First-principles data

Formula  Case  Theory  Remark  Dissolution energy relative to bulk Co [eV]  Solution energy relative to a free Co atom [eV]
an extra Co atom in borosilicate glass with four B to 15 Si  charge -1, Fermi level at mid-gap, mean over cells' lowest sites  r2SCAN  not checked against measurements; the glass is a bond-switching model  4.96  0.33